DFT results

compound  symmetry  case  theory  remark  result
TiS2 (titanium disulphide)  I41/amd, no. 141  Fe incorporated on the Ti sublattice (Fe_Ti), 1 in 8  LDA+U  doubtful: the moment doesn't fit the electron count, so bands are partly filled on this k-mesh  computed energy gap between occupied and unoccupied states 0.000 eV
Ba2ZnIn  Fm-3m, no. 225  (110) surface plane, 5.8 Å film  r²SCAN+SOC  -  surface energy per unit area 0.5 J/m2
Zr4VIrGa2  I4/mmm, no. 139  -  r²SCAN+rVV10  -  electronic density of states near the Fermi level (within about 0.4 eV) 0.754 states/eV per atom
Ti2TaMo3  P3m1, no. 156  -  EAM (force field)  -  atomic volume 17 Å³/atom
CaLaAlS4  P21/m, no. 11  -  r2SCAN  -  atomic volume 24 Å³/atom
NiBiO4  I41md  -  PBEsol  without LO-TO splitting  ω_max(Γ) 675 cm⁻¹
Ir2CoAl  P3m1, no. 156  (11-20) surface plane, 4.1 Å film  HSE06  doubtful  WF 4.4 eV
SrNiSi3  I4mm  (100) surface, 6.2 Å film  PBEsol  -  computed E_gap 0.0 eV
Ag2Ga  P2/m  -  r2SCAN  -  atomic volume 17 Å³/atom
RhCo  I41/amd, no. 141  (110) surface plane, 7.7 Å film  HSE06  doubtful: it includes the strain energy of another functional's geometry  surface energy per unit area 2.0 J/m2
La2Pd6P  R-3m, no. 166  (0001) surface plane, 11.3 Å film  HSE06  doubtful: it includes the strain energy of another functional's geometry  surface energy per unit area 0.9 J/m2
Sr3CaZn2  P4mm, no. 99  (110) surface plane, 10.9 Å film  LDA  doubtful: it includes the strain energy of another functional's geometry  surface energy per unit area 0.6 J/m2
HfZr4Se7Te3  P3m1, no. 156  Bi incorporated on the Zr sublattice (Bi_Zr) (site 1 of 4), 25% Bi  r²SCAN+D3(BJ)  -  electronic density of states near the Fermi level (within about 0.4 eV) 0.239 states/eV per atom
KCuCl2  -  (11-20) film, about 10 Å thick (on the ordered crystal's own axes), with Na for the outermost K  LDA  -  ionization energy 5.9 eV
ScAg2Zn  P4mm  (110) surface, 4.7 Å film  PBEsol  -  computed E_gap 0.0 eV
CaZnIn5  P4/mmm, no. 123  Au incorporated on the Zn sublattice (Au_Zn), 1 in 4  PBEsol  -  electronic density of states near the Fermi level (within about 0.4 eV) 0.428 states/eV per atom